Calculated properties

compound & space group & method & calculated largest gap near E$_{F}$ [eV] & calculated energy separation between the highest filled and lowest empty states [eV] \\
\hline
As$_{3}$Ca$_{2}$Zn$_{2}$ & P-1 & HSE & 0.825 & 0.825 \\